Calculated properties

[r2SCAN+rVV10] Si(110) with adsorbed H covering the rest of the surface, band of the Si-H stretch of SiH bonded to three Si (one mode per cell) at the reacting site before the step Cl* + H* → HCl(g) (at two top atoms that face each other across a trough (Ge-Cl and Ge-H)), 1.3 nm² cell (remark: not checked against measurements): I_IR per cell (E ⊥ surface) = 5.2 km/mol
[r2SCAN+rVV10] bare W(110), band of the antisymmetric C-H stretch of CH2 bonded to C and S (mixed with the antisymmetric C-H stretch of CH3 bonded to C; one mode per cell) at the reacting site after the step EtSH → SEt* + H* (EtSH dissociates at a bond to H), 1.1 nm² cell (remark: the product may have lower forms): average bond length for the stretching mode = 1.092 Å, axial component of the bond's Cartesian interatomic force constant = 30.6 eV/Å², contrib. of named motion to band = 77 %